DFT results

(101)-oriented alpha-cristobalite SiO2 with 4.9 Q3 Si-OH surface sites per nm², band of the Mo-N stretch of NH2 bonded to Mo (mixed with the motion of the slab's own bonds; one mode per cell) at the reacting site after the step O-MoOCl3* + NH3 → O-MoOCl2(NH2)* + HCl (earlier: MoOCl4 binds at O-H and loses Cl as HCl), cell area 1.6 nm² by r2SCAN+rVV10 (remark: such values missed their lab check in r2SCAN+rVV10; the product may have lower forms; less sure, as it couples to atoms that were held) -> wave number (harmonic) 722 cm-1
cubic calcium difluoride, oxygen–vacancy complex (O(F)–v(F)), charge -1, C2v symmetry, local vibrational mode: the 2nd highest of 3 by r2SCAN meta-GGA -> wave number within the harmonic approximation 468 cm-1, harmonic frequency ω with the defect oxygen atom labeled as ¹⁸O instead of ¹⁶O 453 cm-1